{"formula": "Cd2ZnSeTe2 (010) surface", "sg": "#36", "case": "11.4-Å-thick slab", "xc": "sX-LDA", "calculated smallest direct gap [eV]": 1.849}
{"formula": "SrTl3 intermetallic", "sg": "#221", "case": "(111) face, 14.1-Å-thick slab", "xc": "optB88-vdW", "average DOS within approximately ±0.2 eV of the Fermi level [states/eV per atom]": 0.636}
{"formula": "calcium copper oxide CaCu2O3", "sg": "#59", "case": "(100) face, 4.1-Å-thick slab", "xc": "GGA-PBEsol", "E_vac − E_VBM [eV]": 4.8}
{"formula": "double perovskite Cs2NaSbCl6", "sg": "#225", "case": "neutral Na interstitial, 30 atoms/cell", "xc": "Hartree-Fock", "total spin magnetic moment of the cell [Bohr magnetons]": 1, "maximum atom-resolved spin moment [Bohr magnetons]": 0.421}
{"formula": "Mg2PbCu2In2", "sg": "C2/m", "xc": "GGA-PBEsol", "ρ [g/cc]": 7.215, "avg. NN distance r_NN [Å]": 2.826, "lattice parameter a [Å]": 6.357, "length of lattice vector b [Å]": 6.191, "c lattice constant [Å]": 14.41, "lattice angle β of the conventional cell [°]": 96.15}
{"formula": "hafnium tin platinum selenide HfSnPt2Se8", "sg": "#10", "case": "Cr substitutional on Pt (site 2 of 2), 1 in every 4 substituted", "xc": "r2SCAN+rVV10", "substitution energy E_sub [eV]": -0.9}
{"formula": "mercury zinc sulfide HgZn2S3", "sg": "#4", "case": "Li substitutional on Hg, 1 in every 4 substituted", "xc": "r2SCAN meta-GGA", "lattice parameter a [Å]": 3.828, "length of lattice vector b [Å]": 6.378, "c lattice constant [Å]": 10.48, "average distance from the dopant site to its 4 nearest neighbors [Å]": 2.392, "change in average atomic volume [%]": -2.530}
{"formula": "Y3PSe2", "case": "film with its surfaces parallel to the (10-10) planes, ~14 Å slab cut parallel to {211} of the cubic parent structure, with In occupying the outermost Y sites", "xc": "HSE06 hybrid DFT", "average DOS within approximately ±0.2 eV of the Fermi level [states/eV per atom]": 0.181}
{"formula": "Ba2RuRhGe2", "sg": "P-4m2", "case": "Ni substituting for Rh, 1 in 4", "xc": "GGA-PBEsol", "lattice parameter a [Å]": 4.251, "c lattice constant [Å]": 8.465, "average distance from the dopant site to its 4 nearest neighbors [Å]": 2.418, "change in average atomic volume [%]": 0.108}
{"formula": "YPt2Al3 intermetallic", "sg": "#164", "case": "neutral N at an interstitial site, 54 atoms/cell", "xc": "r2SCAN meta-GGA", "largest host-atom relaxation distance [Å]": 0.360}
{"formula": "barium lanthanum zinc oxide BaLa2ZnO5", "sg": "#140", "case": "Ga substitutional on Zn, 1 in every 4 substituted", "xc": "GGA-PBEsol", "substitution energy E_sub [eV]": 0.9}
{"formula": "Zr2MnIr2NiAl2", "sg": "P-4m2", "case": "neutral Al-on-Mn antisite, 32-atom cell, from the pure elements", "xc": "MACE-MPA-0 (machine-learned potential)", "defect formation enthalpy ΔH_f [eV]": 0.1}
{"formula": "Nb2WMo", "sg": "P4/mmm", "case": "neutral Nb-on-W antisite, 32-atom cell", "xc": "r2SCAN meta-GGA", "average outward breathing displacement of the defect's nearest neighbours [Å]": 0.021, "largest host-atom relaxation distance [Å]": 0.021}
{"formula": "AgSn5", "sg": "Fmmm", "case": "neutral Ag vacancy, 24-atom cell", "xc": "DFT-LDA", "average DOS within approximately ±0.4 eV of the Fermi level [states/eV per atom]": 0.453}
{"formula": "platinum palladium selenide Pt5PdSe12", "sg": "#12", "case": "As substitutional on Se (site 4 of 4), 1 in every 24 substituted", "xc": "vdW-DF", "remark": "doubtful: it includes the strain energy of another functional's geometry", "substitution energy E_sub [eV]": 0.5}
{"formula": "Ca4BiTe2Br", "sg": "I4/mmm", "case": "(100) surface, 12.5 Å film", "xc": "GGA-PBEsol", "surface energy per unit area [J/m2]": 0.4}
{"formula": "Co2Ni3 intermetallic", "sg": "#166", "xc": "r2SCAN meta-GGA", "lattice parameter a [Å]": 2.452, "c lattice constant [Å]": 30.46, "ρ [g/cc]": 9.232, "avg. NN distance r_NN [Å]": 2.452, "shortest nearest-neighbor distance [Å]": 2.452, "experiment": "Co0.4Ni0.6 (alloy, Fm-3m): density = 9 g/cm³ (film, electrodeposited)"}
{"formula": "Co3Cu4", "sg": "R-3m", "xc": "r2SCAN+rVV10", "remark": "doubtful: it includes the strain energy of another functional's geometry", "formation energy from the elements [eV atom⁻¹]": 0.1}
{"formula": "titanium vanadium aluminum nitride Ti2V2AlN3", "sg": "#194", "xc": "GFN1-xTB (tight binding)", "elastic constant C44 [GPa]": 73.80, "ν_VRH": 0.267}
{"formula": "MgPt2Zn2Ga2 intermetallic", "sg": "#166", "xc": "SevenNet-0 (machine-learned potential)", "shear modulus (VRH average) [GPa]": 8.62, "Hill Young's modulus E_H [GPa]": 25.04, "elastic constant C11 [GPa]": 145.1, "elastic constant C12 [GPa]": 121.8, "elastic constant C13 [GPa]": 58.07, "elastic constant C33 [GPa]": 89.30}
{"formula": "sodium neptunium oxide Na5NpO6", "sg": "#12", "case": "K substitutional on Na (site 3 of 3), 1 in every 15 substituted", "xc": "GGA-PBEsol", "lattice parameter a [Å]": 5.924, "length of lattice vector b [Å]": 10.10, "c lattice constant [Å]": 5.760, "average distance from the dopant site to its 6 nearest neighbors [Å]": 2.541, "change in average atomic volume [%]": 3.424}
{"formula": "hafnium molybdenum oxide Hf2MoO6", "sg": "#12", "xc": "MS0", "remark": "doubtful: it includes the strain energy of another functional's geometry", "formation energy from the elements [eV atom⁻¹]": -3.1}
{"formula": "beta-RbCO2", "case": "neutral He at an interstitial site, 32-atom supercell, elemental reference states", "xc": "MACE-MPA-0 (machine-learned potential)", "defect formation enthalpy ΔH_f [eV]": 0.1}
{"formula": "Ti2GaC MAX phase", "sg": "#194", "case": "vanadium substitutional on Ga, V doping level: 25%", "xc": "HSE06 hybrid DFT", "average DOS within approximately ±0.4 eV of the Fermi level [states/eV per atom]": 0.363}
{"formula": "lithium scandium iodide LiScI4", "sg": "#12", "case": "S substitutional on I (next to 1 Li and 2 Sc), 1 in every 24 substituted", "xc": "r2SCAN+D3(BJ)", "substitution energy E_sub [eV]": 1.3}
{"formula": "scandium bismuth oxide ScBiO3", "sg": "#62", "case": "(100) face, 5.8-Å-thick slab", "xc": "DFT-LDA", "E_vac − E_VBM [eV]": 5.7}
{"formula": "Rb2OsF2Br4", "sg": "#12", "xc": "r2SCAN meta-GGA", "maximum atom-resolved spin moment [Bohr magnetons]": 1.145}
{"formula": "potassium indium sulfide KInS", "sg": "#63", "case": "(001) face, 6.0-Å-thick slab", "xc": "GGA-PBEsol", "E_vac − E_VBM [eV]": 3.9}
{"formula": "niobium tungsten aluminum carbide Nb2WAlC2", "sg": "#186", "case": "neutral missing C atom (next to 3 Nb and 3 W), 48 atoms/cell", "xc": "r2SCAN meta-GGA", "average DOS within approximately ±0.4 eV of the Fermi level [states/eV per atom]": 0.356}
{"formula": "Ba8Pd4Te3S", "sg": "#12", "xc": "GGA-PBEsol", "mixing energy relative to Ba2PdS and Ba2PdTe in the Imma structure [meV atom⁻¹]": 23.70, "hole eff. mass (directional harmonic avg.) [m₀]": 0.269}
{"formula": "titanium niobium nitride Ti2Nb3N5", "sg": "#12", "case": "(001) face, 4.8-Å-thick slab", "xc": "CHGNet 0.3.0 (machine-learned potential)", "surface energy per unit area [J/m2]": 0.9}
{"formula": "LaNi2Zn5 intermetallic", "case": "film with its surfaces parallel to the (010) planes, approximately 7 Å thick, indexed in the ordered unit cell, with Mg on the outermost Zn sites", "xc": "optB88-vdW", "average DOS within approximately ±0.2 eV of the Fermi level [states/eV per atom]": 0.578}